First-principles data

monoclinic Mn6N (C2/m) by r²SCAN => shear elastic modulus 69 GPa, E 162 GPa
trigonal tellurium (P3121) by r2SCAN+rVV10 => shear elastic modulus 16 GPa, E 39 GPa; vs measured: shear modulus 15.4 GPa, Young's modulus 41 GPa